Compound	Space group	System	Functional	Remark	Result
Si(100)-(2×1), with one H on each dimer atom	-	etch step (*Si)2(*SiH)SnH + H(g) → (*Si)2SnH2 + *SiH• (H• breaking the Sn-Si dimer bond, from the Sn side; Sn in place of the reacting Si atom), 1.18 nm² cell	r2SCAN+rVV10	this method missed its lab check on barriers; for an etchant aimed at that atom, though a free one may go elsewhere; no saddle was found; semilocal DFT tends to lower or remove radicals' barriers	activation barrier (from the start of the path) 0.00 eV
(101)-oriented alpha-cristobalite SiO2 with 4.9 Q3 Si-OH surface sites per nm²	-	band of the rock of CH3 bonded to N (mixed with the antisymmetric N-C stretch of CH3 bonded to N; the 3rd highest in wavenumber of 3 such; 6 modes per cell) at the reacting site after the step O-H* + HfCp(NMe2)3 → O-Hf(NMe2)3* + CpH, supercell cross-section 1.6 nm²	rev-vdW-DF2	such values missed their lab check in r2SCAN+rVV10; the product may have lower forms	harmonic wavenumber (intensity-weighted mean) 1036 cm-1
a-InGaZnO (In:Ga:Zn = 2:1:3)	-	In atom (neighbours O at 2.11, 2.20, 2.20, 2.26, 2.31 and 2.34 Å; nearest metal Zn at 3.20 Å; 4.17 Å from the defect) at an O vacancy with one H 2.9 Å away (charge 0; as H on metal; the missing O was bonded to 3 In; the metals nearest to the vacant site are In at 2.1 Å, In at 2.5 Å, In at 2.6 Å, Ga at 2.7 Å and Ga at 3.1 Å)	HSE06 on r2SCAN geometries	not checked against measurements; a learned potential made the glass; the structure isn't a minimum in HSE06; it may ionize in a larger cell; this method's Ga and In couplings were 30 to 70% too small in two measured radicals; the isotropic part lacks core polarization; this form is never the stable one in HSE06	isotropic ¹¹⁵In hyperfine coupling 149 MHz; principal ¹¹⁵In hyperfine value (smallest in size) 147 MHz; principal ¹¹⁵In hyperfine value (middle in size) 147 MHz; principal ¹¹⁵In hyperfine value (largest in size) 154 MHz
gas-phase ligand-exchange reaction SiF4 + BCl3 → SiClF3 + BCl2F	-	-	CCSD(T)//ωB97X-D3(BJ)	not checked against measurements	activation enthalpy at 298 K (from separated reactants, singlet path) 124.7 kJ/mol
baddeleyite-type HfO2	-	Lu–Lu complex (Lu_Hf–Lu_Hf), overall spin moment 1 μB when the defect charge is +1, 0 μB when it is 0	HISS	-	mass-weighted displacement ΔQ between the charge states (+1/0) 3.73 amu^½ Å; largest displacement of an atom between the charge states (+1/0) 0.19 Å
hydroxylated α-Al2O3(0001), with 15.3 bridging OH per nm²	-	surface O atom (bonded to 2 Al, and to Zr of the adsorbate; 0.1 Å above the adsorbate-free surface's top heavy atom; one of 2 alike) beside the adsorbed product of the step O-H* + O-Zr(C5H5)(NMe2)2* → (O)2Zr(C5H5)(NMe2)* + HNMe2 (earlier: ZrCp(NMe2)3 binds at O-H and loses NMe2 as HNMe2), coverage 0.73 per nm²	HSE06 ΔSCF on r2SCAN+rVV10 geometries	its lab check passed, but had no case like this; the product may have lower forms	core-level O 1s binding energy (from the vacuum level of the adsorbate-free surface, calibrated to one measured line) 533.87 eV; core-level O 1s binding-energy shift (relative to the substrate's own line) -0.29 eV
a-InGaZnO (In:Ga:Zn = 3:1:2)	-	O atom (bonded to 4 In; 3.40 Å from the defect) at an O vacancy with one H 2.3 Å away (charge -1; as H on metal; the missing O was bonded to 3 In and 1 Ga; the metals nearest to the vacant site are Ga at 1.8 Å, In at 2.1 Å, In at 2.3 Å, In at 2.7 Å and Zn at 3.0 Å)	r²SCAN	not checked against measurements; a learned potential made the glass; the structure isn't a minimum in HSE06; it may ionize in a larger cell; metals trap two of the electrons, and in HSE06 such forms are almost never as stable as charge +1; without the cell's charged background, about 0.2 eV higher per unit of positive charge; with the core hole its sign may differ	initial-state O 1s binding-energy shift (relative to its element's mean in the defect-free film) 0.14 eV; initial-state O 1s binding-energy shift (relative to the same atom without the defect) 0.21 eV
subsurface interstitial S under the Si-terminated NbSi2(10-12) surface	-	1.0 S atoms/nm², most stable site 2.15 to 4.3 Å deep	rev-vdW-DF2	this method missed its lab check on pure metals; metastable, as a structure with a displaced host atom lies over 1 eV lower	absorption energy (S taken from gaseous H2S minus H2, negative if exothermic) 3.71 eV; energy relative to S on the surface 5.93 eV
zinc-blende GaAs	F-43m	Sn on Ga's site next to a vacancy of Ga, charge 0, spin 1, about Cs symmetry, nucleus: As with 4 Ga at 2.45 to 2.48 Å, 4.1 Å from the atom with the most spin, mean of 2 alike	PBEsol on HSE06 geometries	probably depends on the cell's size	quadrupole coupling eQVzz/h of ⁷⁵As 10.0 MHz; net spin on the atom (in its Voronoi cell) 0.043 electrons
Zn/W co-substituted Pca2₁ Hf0.5Zr0.5O2 (Zn on 6.25% of cation sites, W on 6.25% of cation sites)	-	fully relaxed, one Hf14Zr14Zn2W2O64 SQS, uniform shift-across (SA) switching path through Pbcm, O passing through the cation planes	r2SCAN+rVV10	-	mean travel of the anions relative to the cations 0.713 Å; effective charge of an anion over its travel -2.01 e
H2O on Cp-precovered Rh(211) (1.7 Cp/nm²)	-	cell cross-section 1.78 nm^2	r2SCAN+rVV10//rev-vdW-DF2	the same calculation in rev-vdW-DF2 missed its lab check on clean surfaces; the search may have missed a lower arrangement of the layer; the slab's lower magnetic state isn't used	adsorption energy (negative if bound) -0.77 eV
CH3C(N)NCH2O* + O* -> CH3C(N)NCHO* + OH* on Cu (111)	-	-	optB88-vdW//rev-vdW-DF2	not checked against measurements	reaction energy (each species adsorbed separately) -0.93 eV
gas-phase silyl-transfer TS leading from the reactants CoCl2 and SiHCl3 to the products Co(SiCl3)Cl and HCl	-	quartet PES	ωB97X-D3(BJ)	-	net spin population on the first reactant's atoms 2.76
wurtzite GaN	P63mc	As on N's site next to interstitial Li, charge +1, atom: Li with 3 N at 1.98 to 2.00 Å, 6 Ga at 2.35 to 2.45 Å and 1 As at 2.56 Å, part of the defect	HSE06 ΔSCF on r2SCAN geometries	such values missed their lab check, which had only other elements	core-level Li 1s binding-energy shift (relative to Li on Ga's site at charge -2) 3.84 eV
Li-doped zincblende Zn0.67Mg0.33O (8.33% cation substitution) with charge-compensating vacancies on 4.17% of the O sites	-	fully relaxed, single Zn28Mg16Li4O46 SQS	r2SCAN+rVV10	-	mean Bader charge of Zn 1.25 e; mean Bader charge of Mg 1.73 e; mean Bader charge of Li 0.89 e; mean Bader charge of O -1.44 e
gas-phase reaction Hf(CH3O)(MeCp)2(CH3) + cyclo[OSiH2OSiH2OSiH2] → Hf(OSiH2OSiH2OSiH2(cyclo[C(CH3)CHCHCHCH]))(CH3O)(MeCp)(CH3)	-	second reactant: a molecular model of a siloxane ring of three Si; surface modeled: silica	transition-state theory with Eckart tunneling on PBE0-D3(BJ)//ωB97X-D3(BJ)	not checked against measurements; a far lower saddle may exist	log10 of the rate constant in cm³ molecule⁻¹ s⁻¹ (100 °C, high-pressure limit) -38.3; log10 of the rate constant in cm³ molecule⁻¹ s⁻¹ (200 °C, high-pressure limit) -33.6; log10 of the rate constant in cm³ molecule⁻¹ s⁻¹ (300 °C, high-pressure limit) -30.5; log10 of the rate constant in cm³ molecule⁻¹ s⁻¹ (400 °C, high-pressure limit) -28.3
O vacancy with added F near the interface of SiO2 on the polar faces of 4H-SiC (model 3)	-	in a-SiO2 0.8 Å from interface 1, the Si-face 4H-SiC(0001)/a-SiO2 interface	HISS	one site in one model; its depth differs with its charge; not checked against measurements	binding energy (positive if bound) relative to a free F atom (charge +1 before and after) 7.00 eV; binding energy (positive if bound) relative to a free F atom (Fermi level at the VBM of 4H-SiC) 6.08 eV
ZnF2(110) with a single extra ZnF2 formula unit	-	ligand transfer F* + SiHCl(CH3)2 → Cl* + SiHF(CH3)2, which hands Cl to the added Zn atom (originally bonded to 5 F), 1.65 nm^2 surface supercell	r2SCAN+rVV10	this method missed its lab check on barriers; a more strongly bound state lies off this path; the product has a lower form	overall barrier (largest rise from any state to a later one, desorption included) 1.14 eV
amorphous GaZnO_x (Ga/Zn = 1/1)	-	Ga atom (bonded to 4 O at 1.84 to 1.87 Å) (the higher in coupling of 2 such), melt-quench model no. 6, without defects	r2SCAN with semicore states	such values missed their lab check; a learned potential made the glass	quadrupole coupling C_Q of ⁷¹Ga -4.5 MHz
C on N's site with added H near the interface of SiO2 on the polar faces of GaN	-	3.9 Å from the SiO2/Ga-face GaN(0001) interface (interface 1), on the GaN side	r²SCAN	one site in one model; not checked against measurements	binding energy (positive if bound) relative to interstitial H 4.8 Å into the GaN (Fermi level at the VBM of GaN) 0.81 eV; binding energy (positive if bound) relative to interstitial H 4.8 Å into the GaN (Fermi level at mid-gap of GaN) 1.30 eV; binding energy (positive if bound) relative to interstitial H 4.8 Å into the GaN (Fermi level at the CBM of GaN) 1.02 eV
the gas-phase ligand exchange RuH3(O)F + SiH4 → RuH4(O) + SiH3F	-	-	transition-state theory with Eckart tunneling on PW6B95-D3(BJ)//ωB97X-D3(BJ)	not checked against measurements; a species has a lower, rearranged form	log10 of the rate constant in cm³ molecule⁻¹ s⁻¹ (100 °C, high-pressure limit) -15.0; log10 of the rate constant in cm³ molecule⁻¹ s⁻¹ (200 °C, high-pressure limit) -14.7; log10 of the rate constant in cm³ molecule⁻¹ s⁻¹ (300 °C, high-pressure limit) -14.4; log10 of the rate constant in cm³ molecule⁻¹ s⁻¹ (400 °C, high-pressure limit) -14.2
Be	P63/mmc	sheared along [-12-10] on (10-10), cell otherwise free to relax	r²SCAN	this method missed its lab check	ideal shear strength (first peak of the true stress) 14.4 GPa; ratio of the ideal strength to the shear modulus 0.098
Al(iPr-amd)(CH3)2 adsorbed on Al-terminated Ni2Al3(10-11)	-	iPr-amd: N,N'-diisopropylacetamidinate	rev-vdW-DF2	this method missed its lab check on binding energies; some starts fell apart, so it may be short-lived	harmonic free energy of adsorption at 10 Pa (200 °C) -0.01 eV; harmonic free energy of adsorption at 10 Pa (300 °C) 0.36 eV; harmonic free energy of adsorption at 10 Pa (400 °C) 0.72 eV
W(110) (clean)	-	band of the wag of CH2 bonded to C and S (mixed with the rock of CH3 bonded to C; one mode per cell) at the reacting site after the step EtSH → SEt* + H* (EtSH dissociates at a bond to H), supercell cross-section 1.1 nm²	rev-vdW-DF2	not checked against measurements; the product may have lower forms	infrared intensity (per cell, field normal to the surface) 10 km/mol
one substitutional Pt in the first layer of Ni(100) in its ferromagnetic state	-	-	BEEF-vdW on rescaled rev-vdW-DF2 geometries	the same calculation in rev-vdW-DF2 missed its lab check on pure metals	substitution energy (Pt taken from solid Pt, Ni returned to ferromagnetic solid Ni) -0.45 eV; segregation energy (from the like site 5.2 Å deep, negative if this site is favored) -0.32 eV
ZnSnO3 (amorphous)	-	reaction Zn-O + HF → Zn-F + H-O of one molecule with one Zn-O bond, for a single typical 1.99 Å bond, target Zn 4-fold coordinated by O, leaving O 4-fold by Zn at 90°, 109° and 113° to the bond	r2SCAN+rVV10	this method missed its lab check on reaction energies; a learned potential made the glass; other bonds change too; the search is unsure in glasses with a metal; the molecule falls apart with no barrier	free energy of reaction (each gas at 1 bar, 25 °C) 0.46 eV; free energy of reaction (each gas at 1 bar, 400 °C) 1.05 eV; free energy of reaction (each gas at 1 bar, 900 °C) 1.80 eV
the reaction Hf(NH)Cl* → HfCl* + NH* on Hf/N-terminated HfN(100)	-	-	harmonic transition-state theory on optB88-vdW//rev-vdW-DF2	the same calculation in rev-vdW-DF2 missed its lab check on barriers	log10 of the forward rate constant in s⁻¹ (200 °C) -14.5; log10 of the forward rate constant in s⁻¹ (300 °C) -9.8; log10 of the forward rate constant in s⁻¹ (400 °C) -6.5; log10 of the backward rate constant in s⁻¹ (300 °C, per site at unit coverages) 10.1
fluorite CaF2	-	Y–O complex (Y_Ca–O_F), most stable geometry for each charge state	DD-r2SCAN	not checked against measurements	relaxation volume (charge 0) 0.5 Å³; slope of the formation energy with tensile biaxial strain in the (001) plane (charge 0) -4 meV/%; slope of the formation energy with tensile strain under uniaxial stress along [110] (charge 0) -1 meV/%
AlN	-	H–Ca complex (H_i–Ca_Al), charge +1, spin 1/2, about C1 symmetry, nucleus: Ca with 5 N at 2.17 to 2.86 Å, part of the defect, 2.24 Å from the atom with the most spin	DD-PBE0 on HSE06 geometries	the isotropic part lacks core polarization	isotropic ⁴³Ca hyperfine coupling a -23.4 MHz; axial ⁴³Ca hyperfine coupling b (A∥ = a + 2b) -6.87 MHz
ZrHfO4	Cmmm	Pd substitutional on Zr	HSE	a further charge may be stable	highest stable charge 0.00 e; lowest stable charge -4 e
MgO	-	C substitutional on O, overall spin moment 0 μB when the defect charge is +4, 1 μB when it is +3	DD-r2SCAN	it has rearranged away from the named sites; one charge is never the lowest (negative U); an unsure charge correction; such values missed their lab check	emission width at 0 K (hole capture at charge +3) 0.60 eV
AlOs	Pm-3m	vacancy-assisted La migration, on the Al sublattice, in a pair with one Al vacancy	PBEsol on r2SCAN geometries	the same calculation in r2SCAN missed its lab check; an upper bound	activation energy of diffusion at a fixed vacancy concentration 3.49 eV